the gas-phase ion-pair formation e⁻ + RhCp(CO)(PH3) → RhCp(PH3)⁻ + CO⁺ + e⁻ was studied in B2GP-PLYP-D3(BJ)//ωB97X-D3(BJ) (remark: not checked against measurements), where its thermochemical threshold at 0 K equals 15.71 eV.

Within B3LYP-D4/C-PCM, the cleavage of the Si–Si bond in the Si cluster model Si(SiH3)(OH)2-SiH3 by aqueous F⁻ (microsolvated by 3 extra waters, 1 mol/L etchant, associative route) (remark: this method missed its lab check) is found to have a free energy difference at 25 °C between the two points that fix the ωB97M-V barrier (upper minus lower) of 65.7 kJ mol⁻¹.

an isolated Sc⁰–Cr⁰ atom pair (lowest electronic state found, unrestricted calculation) was studied in scalar-relativistic r2SCAN, where its spin-squared expectation value ⟨S²⟩ at 1.1 Å equals 0.75, its spin-squared expectation value ⟨S²⟩ at 1.2 Å equals 0.75, its spin-squared expectation value ⟨S²⟩ at 1.3 Å equals 0.75, its spin-squared expectation value ⟨S²⟩ at 1.4 Å equals 3.77, its spin-squared expectation value ⟨S²⟩ at 1.5 Å equals 3.79 and its spin-squared expectation value ⟨S²⟩ at 1.6 Å equals 3.82.

the second transition state in the aqueous oxidation of the Si-Si bond of Si(SiH3)2(OH)-SiH3 (a cluster model of silicon) by HO2⁻ (no further explicit waters, etchant at 1 mol/L, multistep oxidation; at this point: Si-O forms, Si-Si breaks, O-O breaks and H transfer) was studied in ωB97M-V/SMD//B3LYP-D4, where its Si(central)–Si(leaving) Wiberg index equals 0.72, its IAO net charge q(Si) of the central atom equals 0.80 e and its intrinsic atomic orbital (IAO) charge of the departing silicon equals 0.24 e.

Within r²SCAN, an O atom (bonded to 1 In and 3 Ga; 3.70 Å from the defect) at an O vacancy (charge +2; the missing O was bonded to 1 In, 1 Ga and 2 Zn; nearest metals Zn at 2.0 Å, Ga at 2.1 Å, Zn at 2.1 Å, In at 2.9 Å and Zn at 3.1 Å) in low-density amorphous InGaZnO4 (4.75 g/cm³) (remark: not checked against measurements; a learned potential made the glass; without the cell's charged background, about 0.2 eV higher per unit of positive charge; with the core hole its sign may differ) is found to have an O 1s XPS binding energy shift (initial-state approximation) referenced to the mean of all O sites in the defect-free film of 1.08 eV and an O 1s BE shift (initial state only, same atom, defective minus pristine) of 0.30 eV.

Within GGA-PBEsol, Ca3Hf2O7 in the Ruddlesden-Popper structure ((001) film at -2% biaxial strain, space group Cmc21) (remark: not checked against measurements) is found to have a minimum Γ-point optical phonon wavenumber (24-atom cell, without LO/TO splitting) of 76 cm⁻¹ and a max. optical phonon freq. at Γ (24-atom cell, no NAC) of 811 cm⁻¹.

Within r2SCAN+rVV10, perovskite-phase CaTiO3 with Hf occupying 3 of the Ti sites in 8 formula units (one SQS supercell relaxed to zero stress, P1 symmetry) (remark: not checked against measurements) is found to have a mean calcium–ligand distance of 2.453 Å, a shortest Ca bond length of 2.299 Å, an effective coordination number of Ca of 7.1, a largest deviation of Ca from its ideal lattice site of 0.34 Å, a mean hafnium–ligand distance of 2.060 Å and a shortest Hf bond length of 2.038 Å.

Within rev-vdW-DF2, CH3N on Si-terminated tetragonal WSi2(112) (remark: this method missed its lab check) is found to have a reaction energy to form it from the gases CH4, NH3 and H2 of 0.22 eV.

An ordered monolayer of the phosphonic acid C4H11O3P (R-PO(OH)2 → RPO3H* + H*, R = butyl, H* on a surface anion) on bare wurtzite ZnO(10-10) (molecules packed at 2.98 per nm², 1 to a cell) was studied in r2SCAN+rVV10 on rev-vdW-DF2 geometries (remark: not checked against measurements), where its ΔE_rxn per molecule (vs uncoated surface + gas, negative if favourable) equals -3.81 eV.

Zr_i in diamond cubic elemental silicon (space group Fd-3m, No. 227) (charge +2, spin 1, about C3v symmetry, nucleus: Si with 4 Si at 2.35 Å, 6.12 Å from the atom with the most spin, mean of 6 alike) was studied in r2SCAN on HSE06 geometries (remark: the isotropic part lacks core polarization), where its isotropic ²⁹Si hyperfine parameter A_iso equals -4.38 MHz and its anisotropic HF interaction constant b for ²⁹Si (defined by A∥ = a + 2b) equals -0.46 MHz.

HF adsorbed on OH-terminated amorphous SiO2 (4.1 OH nm⁻²) (associative (non-dissociative) adsorption at 0.69 nm⁻²) was studied in RPBE-D3//r2SCAN+rVV10 (remark: the same calculation in r2SCAN+rVV10 missed its lab check; one small patch, and a learned potential made the glass; the surface is metastable, as it has a lower form), where its ΔE_ads (negative means binding) equals -0.60 eV.

An O atom (neighbours In at 2.14 Å (which has 6 O), In at 2.18 Å (5 O), In at 2.18 Å (6 O), In at 2.21 Å (5 O)) in amorphous oxide with a metal composition of In:Ga:Zn = 3:1:1 (defect-free, melt-quenched sample 1, broadened by 1 eV, energy scale aligned to the experimental peak of ZnO) was studied in r2SCAN with half a core hole (remark: such values missed their lab check; a learned potential made the glass), where its onset energy of the oxygen K-edge NEXAFS spectrum at the 0.25 Mb level equals 531.49 eV, its center of gravity of the O K-edge absorption from 528 to 548 eV equals 538.56 eV, its E_peak (O K-edge XAS, peak 1 of 2) equals 533.5 eV and its position of the 2nd of 2 oxygen K-edge absorption peaks equals 539.2 eV.

An F atom (in C2F3O2; bonded to C; one of 3 alike) of reacted CF3COOH (split into C2F3O2 (on Hf) and H (on O)) on amorphous HfO2 with 6.7 OH groups/nm² (adsorbate coverage of 0.84 per nm²) was studied in HSE06 ΔSCF on r2SCAN+rVV10 geometries (remark: its lab check passed, but had no case like this; one small patch, and a learned potential made the glass; other products may be lower), where its EB(F 1s) (adsorbate-free surface E_vac = 0, calibrated to one experimental line) equals 693.27 eV.

Al-V divacancy in Al3V (space group I4/mmm) (D022 structure) was studied in GGA-PBEsol (remark: not checked against measurements; uses lower magnetic states in which it wasn't relaxed), where its pair binding energy (isolated defects minus complex) for Al vacancy and V vacancy equals 0.22 eV.

the gas-phase dissociation SH(NEtMe) → S(NEtMe) + H was studied in CCSD(T)//ωB97X-D3(BJ) (remark: not checked against measurements), where its BDE(0 K) equals 2.94 eV.

Within harmonic transition-state theory on r2SCAN+rVV10//rev-vdW-DF2, loss of one H atom from adsorbed HCO to the surface, forming CO* and H*, on Al-terminated RuAl(100) (remark: the same calculation in rev-vdW-DF2 missed its lab check on barriers) is found to have a log₁₀ of the forward rate constant kf (s⁻¹) at 200 °C of 7.9, a log₁₀ of the forward rate constant kf (s⁻¹) at 300 °C of 9.0, a log₁₀ of the forward rate constant kf (s⁻¹) at 400 °C of 9.9 and a log10 kb (s⁻¹ per site, unit coverages) at 300 °C of 11.0.

A Ga atom (neighbours O at 1.89, 1.98, 2.06 and 2.18 Å; H at 1.65 Å; nearest metal Zn at 2.81 Å; 1.65 Å from the defect) at interstitial H (charge -1; as H on metal; nearest metals Ga at 1.6 Å, Zn at 2.0 Å, Ga at 2.6 Å, Ga at 2.9 Å and Ga at 3.0 Å) in amorphous oxide with a metal composition of In:Ga:Zn = 1:3:2 was studied in LAK on r2SCAN geometries (remark: such values missed their lab check; a learned potential made the glass; usually not the lowest form at this charge), where its C_Q (e²qQ/h) of ⁷¹Ga equals 25.5 MHz and its EFG asymmetry parameter η equals 0.48.

Within one-shot HSE06 on r2SCAN+rVV10 orbitals and geometries, a slab model of the antipolar orthorhombic Pbca ZrO2 (100) surface (free-standing, 6 cation layers) (ε∥ = -3% (biaxial), both faces clean, (hkl) in the 10.1 × 5.3 × 5.1 Å setting) (remark: not checked against measurements) is found to have a surface energy σ (mean of both faces, relative to the equally strained crystal) of 1.78 J/m², an E − E_bulk(monoclinic P21/c, unstrained) of 595.4 meV per cation and a relative energy of the identically strained bulk counterpart (unstrained monoclinic P21/c bulk taken as zero) of 128.6 meV per cation.

The reaction [C5H5N]* + Ru(PhEt)(Et-chd) → [C5H5N]Ru(PhEt)* + Et-chd (Ru(PhEt)(Et-chd) = (1-ethyl-1,4-cyclohexadiene)(ethylbenzene)ruthenium) at a full inhibitor layer of pyridine (bound by pyridine → pyridine*; 2.5 per nm²), less one molecule per cell, on bare Ru(0001) surface (in-plane cell area 1.57 nm², pressure of the gas 10 Pa) was studied in transition-state theory on r2SCAN+rVV10 (remark: not checked against measurements; a spectator ligand has slipped on or left its metal; from a constrained structure, not a true saddle; with estimated vibrations), where its lg(r_net / s⁻¹) per site, competing pathways excluded, T = 150 °C equals -16.3, its lg(r_net / s⁻¹) per site, competing pathways excluded, T = 250 °C equals -10.7 and its lg(r_net / s⁻¹) per site, competing pathways excluded, T = 350 °C equals -7.8.

The reaction Si-O + H2O → Si-OH + H-O of one molecule with one Si-O bond in amorphous Na2Si2O5 network (at one 1.57 Å bond picked for a low transition state, with the attacked Si bonded to 4 O, and the leaving O to 1 Si and 3 Na at angles of 119°, 119° and 120° to the bond, in the product) was studied in r2SCAN+rVV10 (remark: a learned potential made the glass; other bonds change too; the attacked bond doesn't fully break), where its internuclear distance r between the attacked silicon and the leaving oxygen equals 1.67 Å, its distance between the attacked Si and the O of the molecule equals 1.81 Å, its d(O_molecule–H_transferred) equals 2.16 Å and its separation between the departing oxygen and the hydrogen being transferred equals 0.99 Å.

the dissociation of InHBr into InBr and H in the gas phase was studied in B2GP-PLYP-D3(BJ)//ωB97X-D3(BJ) (remark: not checked against measurements), where its BDE(0 K) equals 0.66 eV.

Within PBEsol on r2SCAN+rVV10 geometries, a free-standing (101) film of 7 cation layers cut from rutile (P42/mnm) SnO2 (bare) (remark: not checked against measurements) is found to have a surface energy σ (mean of both faces) of 1.56 J/m², a total energy minus that of the bulk rutile (P42/mnm) phase of 377.2 meV per cation and an absolute value of the vacuum-level discontinuity across the film of 0.00 eV.

Within r²SCAN, an O atom (bonded to 4 In at 2.15 to 2.31 Å) in In-Ga-O in the amorphous phase (In:Ga at. ratio 3:1) (defect-free, melt-quenched sample 3) (remark: such values missed their lab check; a learned potential made the glass) is found to have an oxygen-17 quadrupolar coupling C_Q of 2.26 MHz and an EFG asymmetry parameter η of 0.72.

Within ωB97M-V//ωB97X-D3(BJ), the gas-phase dissociative ionization e⁻ + GeMe3(CF3) → GeMe2(CF3) + CH3⁺ + 2 e⁻ (remark: not checked against measurements) is found to have a thermochemical threshold at 0 K of 13.22 eV.